Computed values

Nb3Hf2Ta3C8 in P2/m was studied in vdW-DF2, where its calculated bandgap energy equals 0.00 eV.
Within SevenNet-l3i5 (machine-learned potential), Mg2ZrCu in Cmcm is found to have a frequency of the lowest Γ-point optical mode (negative values denote imaginary frequencies) of 78.04 cm-1.
Within r²SCAN+D3(BJ), Ga4Al2P3As3 in Pm (+3.6% uniaxial strain along [100]) is found to have a m_e* of 0.22 m0.
Within PET-MAD-S 1.6 (machine-learned potential), W4Nb5 in P-3m1 (remark: without LO-TO splitting) is found to have a top zone-centre optical mode of 193 cm-1.